Compound  Symmetry  System  Functional  Remark  Result
Mg4SiGe  P4/mmm  neutral Ge vacancy, 24-atom cell  LAK  doubtful: the moment doesn't fit the electron count, so bands are partly filled on this k-mesh  total spin moment ms of the cell 0.815 μ_B; largest single-site spin moment (m_max) 0.015 μ_B
Ge3Si3N8  C2  neutral N vacancy (site 3 of 4), 28-atom cell  HSE06@PBE  doubtful  total spin moment ms of the cell 1 μ_B
Sn3SiO8  C2/m  neutral Sn vacancy (site 2 of 2), 36-atom cell  DFT-PBE  -  total spin moment ms of the cell 3.961 μ_B; largest single-site spin moment (m_max) 0.501 μ_B
HfZrSSe3  P3m1  As substituting for Se (site 1 of 3), 1 in 12  DFT (LDA)  doubtful  total spin moment ms of the cell 0.278 μ_B; largest single-site spin moment (m_max) 0.087 μ_B
GaAl2N3  Cmc21  neutral N vacancy (next to 4 Al), 24-atom cell  PBE+D3(BJ)  doubtful  total spin moment ms of the cell 0.480 μ_B; largest single-site spin moment (m_max) 0.154 μ_B
InGa2AlO6  R3  Cd substituting for In, 1 in 4  DFT-PBEsol  -  total spin moment ms of the cell 0.999 μ_B; largest single-site spin moment (m_max) 0.101 μ_B
Ca2AsCl  P3m1  neutral As vacancy, 36-atom cell  DFT-PBEsol  -  total spin moment ms of the cell 0.998 μ_B; largest single-site spin moment (m_max) 0.027 μ_B
WMoS4  R3m  Sb substituting for S (site 4 of 4), 1 in 16  r²SCAN0  doubtful  total spin moment ms of the cell 0.500 μ_B; largest single-site spin moment (m_max) 0.094 μ_B
Ga4Se3S  P3m1  Si substituting for Ga (site 3 of 4), 1 in 16  DFT (LDA)  doubtful  total spin moment ms of the cell 0.000 μ_B; largest single-site spin moment (m_max) 0.000 μ_B
MgZnSe2  R3m  Ag substituting for Zn, 1 in 7  DFT-PBEsol  doubtful  total spin moment ms of the cell 0.001 μ_B; largest single-site spin moment (m_max) 0.000 μ_B
Ba2SrTi3O9  P4mm  neutral Ti vacancy (site 1 of 3), 30-atom cell  DFT (LDA)  doubtful: the moment doesn't fit the electron count, so bands are partly filled on this k-mesh  total spin moment ms of the cell 3.826 μ_B; largest single-site spin moment (m_max) 0.551 μ_B
Ge5HfN8  I-4  Al substituting for Ge (site 2 of 2), 1 in 10  DFT-PBEsol  -  total spin moment ms of the cell 0.998 μ_B; largest single-site spin moment (m_max) 0.062 μ_B
HfTiS4  P3m1  vanadium substituting for Ti, 1 in 4  vdW-DF-cx  -  total spin moment ms of the cell 1 μ_B; largest single-site spin moment (m_max) 0.945 μ_B
HfSiO4  P-6m2  P substituting for O (next to 1 Si), 1 in 24  DFT (LDA)  -  total spin moment ms of the cell 1.001 μ_B; largest single-site spin moment (m_max) 0.330 μ_B
MgZn3O4  I222  N substituting for O, under -1.5% of biaxial strain in the (100) plane, 1 in 16  DFT-PBE  -  total spin moment ms of the cell 1 μ_B; largest single-site spin moment (m_max) 0.415 μ_B
Hf3Ge3N8  R3  C substituting for N (next to 3 Ge), 1 in 16  DFT-PBE  -  total spin moment ms of the cell 0.999 μ_B; largest single-site spin moment (m_max) 0.399 μ_B
Ba3Ti2SnO9  Cmm2  N substituting for O (next to 2 Sn), 5.56% N  DFT (r2SCAN)  -  total spin moment ms of the cell 1 μ_B; largest single-site spin moment (m_max) 0.579 μ_B
rutile germanium dioxide  P42/mnm  neutral Ge vacancy, 24-atom cell  DFT-PBEsol  doubtful: the moment doesn't fit the electron count, so bands are partly filled on this k-mesh  total spin moment ms of the cell 3.656 μ_B; largest single-site spin moment (m_max) 0.494 μ_B
TiHfO4  F-43m  Ga substituting for Hf, 1 in 4  DFT-PBEsol  doubtful  total spin moment ms of the cell 0.195 μ_B; largest single-site spin moment (m_max) 0.024 μ_B
LiBeAs  P4/nmm  neutral As vacancy, 48-atom cell  B3LYP  doubtful  total spin moment ms of the cell 0.500 μ_B; largest single-site spin moment (m_max) 0.015 μ_B
rock-salt ZnO  Fm-3m  neutral Zn vacancy, 32-atom cell  DFT-PBEsol  doubtful: the moment doesn't fit the electron count, so bands are partly filled on this k-mesh  total spin moment ms of the cell 0.949 μ_B; largest single-site spin moment (m_max) 0.050 μ_B
6H-SiC  P63mc  Sb substituting for Si (site 2 of 3), 1 in 24  DFT-PBE  doubtful  total spin moment ms of the cell 0.370 μ_B; largest single-site spin moment (m_max) 0.014 μ_B
BaSrTiSnO6  F-43m  La substituting for Ba, 1 in 4  DFT (LDA)  -  total spin moment ms of the cell 0.995 μ_B; largest single-site spin moment (m_max) 0.158 μ_B
calcium fluoride (CaF2)  Fm-3m  neutral H interstitial defect, 24-atom cell  r²SCAN+D3(BJ)-ATM  -  total spin moment ms of the cell 1 μ_B; largest single-site spin moment (m_max) 0.736 μ_B